the gas-phase dissociation MeN=CH2 → CH2NCH2 + H, parent molecule: N-methylmethanimine
functional: ωB97M-V//ωB97X-D3(BJ)
remark: not checked against measurements
bond strength (BDE, 0 K): 3.72 eV

RhAl/Al₀.₆₇Sc₀.₃₃N/RhAl stack in short circuit ((0001)-oriented wurtzite film, Al-terminated (001) electrodes), 8 cation planes thick, ordered alloy with zigzag chains of the rarer cation, CsCl-type RhAl strained to fit the film, abrupt single-domain model, at the interface that the polarization points toward
functional: r2SCAN+rVV10
remark: not checked against measurements; the electrode is strained by up to 5.3%
distance between the film's outermost cation plane and the first electrode plane: 2.75 Å
buckling Δz of the first electrode plane: 0.16 Å
areal Bader charge density of the nearer half of the electrode: -3.52 e/nm²
Bader atomic charge averaged over the film's outermost N atoms: -2.23 e
maximum protrusion of film nitrogen beyond the film's outermost cations: -0.49 Å